First-principles data

Gd4Cu2O (I4/mmm) / DFT (r2SCAN) / density 8.26 g/cm³ / energy above competing phases 87 meV/atom / cohesive energy 4.72 eV/atom / states at Fermi level 0.85 per eV per atom
AlN (10-10) [P63mc] deposited on Cu2ZnSiS4 (110) [Pmn21] / r2SCAN+rVV10 with HSE06 band edges / valence offset (film less substrate) -1.82 eV / conduction offset (film less substrate) 1.13 eV